Within HSE06 on r2SCAN+rVV10 geometries, polar orthorhombic (Pca21) HfO2 with Y on 6.25% of the cation sites and compensating vacancies on 1.56% of the O sites (clamped to the polar phase's (001) plane at +1% biaxial strain, in its own lowest orientation, one quasi-random Hf30Y2O63 cell) (remark: not checked against measurements) is found to have a HOMO energy relative to the polar Pca2_1 film, anion-aligned of -0.01 eV and a ΔE$_{C}$ relative to the polar Pca21 film (aligned at the anions) of 0.02 eV. antipolar orthorhombic (Pbca) Hf$_{0.5}$Zr$_{0.5}$O$_{2}$ doped with 12.5 cat.% Sc, charge-compensated by oxygen vacancies on 3.12% of the O sites (epitaxially strained to the (001) plane of the polar phase at -2% biaxial strain, in its own lowest-energy orientation, single Hf$_{14}$Zr$_{14}$Sc$_{4}$O$_{62}$ SQS) was studied in HSE06 on r2SCAN+rVV10 geometries (remark: not checked against measurements; the polar phase is strongly distorted), where its HOMO energy relative to the polar Pca2_1 film, anion-aligned equals -0.21 eV and its ΔE$_{C}$ relative to the polar Pca21 film (aligned at the anions) equals -0.23 eV. monoclinic (P21/c) HfO2 with uncompensated vacancies on 3.12% of the O sites (clamped to the polar phase's (001) plane at +2% biaxial strain, in its own lowest orientation, Hf32O62 cell) was studied in HSE06 on r2SCAN+rVV10 geometries (remark: not checked against measurements), where its HOMO energy relative to the polar Pca2_1 film, anion-aligned equals 0.30 eV and its ΔE$_{C}$ relative to the polar Pca21 film (aligned at the anions) equals 0.21 eV. Within HSE06 on r2SCAN+rVV10 geometries, Hf$_{0.5}$Zr$_{0.5}$O$_{2}$ in space group Pca2₁ (No. 29) (epitaxially strained to the (101) plane of the polar phase at -2% biaxial strain, in its own lowest-energy orientation, single Hf$_{16}$Zr$_{16}$O$_{64}$ SQS) (remark: not checked against measurements) is found to have a HOMO energy relative to the polar Pca2_1 film, anion-aligned of 0.00 eV and a ΔE$_{C}$ relative to the polar Pca21 film (aligned at the anions) of 0.00 eV. Within HSE06 on r2SCAN+rVV10 geometries, antipolar orthorhombic (Pbca) ZrO$_{2}$ doped with 6.25 cat.% La, charge-compensated by oxygen vacancies on 1.56% of the O sites (epitaxially strained to the (001) plane of the polar phase at 0% biaxial strain, in its own lowest-energy orientation, single Zr$_{30}$La$_{2}$O$_{63}$ SQS) (remark: not checked against measurements) is found to have a HOMO energy relative to the polar Pca2_1 film, anion-aligned of -0.06 eV and a ΔE$_{C}$ relative to the polar Pca21 film (aligned at the anions) of 0.05 eV.